Au1 P2 Sc1 [P4/nmm] was studied in DFT (r2SCAN), where its Fermi-level density of states equals 0.31 per eV per atom.
O2 Pt1 Rh1 [R-3m] was studied in DFT (r2SCAN), where its Fermi-level density of states equals 0.092 per eV per atom.
Ca1 Sc1 Y1 [C2/m] was studied in DFT (r2SCAN), where its Fermi-level density of states equals 0.93 per eV per atom.
Within DFT (r2SCAN), YPt5Ge2 [Immm] is found to have a Fermi-level density of states of 0.49 per eV per atom.
Within DFT (r2SCAN), Hf2InC MAX phase [P63/mmc] is found to have a Fermi-level density of states of 0.23 per eV per atom.
Within DFT (r2SCAN), Fe2Pt8Zn [C2/m] is found to have a Fermi-level density of states of 0.64 per eV per atom.
Within DFT (r2SCAN), In2 Rh3 Se2 [R-3m] is found to have a Fermi-level density of states of 0.48 per eV per atom.
Zr3NbPd2 [P4/mmm] was studied in DFT (r2SCAN), where its Fermi-level density of states equals 0.90 per eV per atom.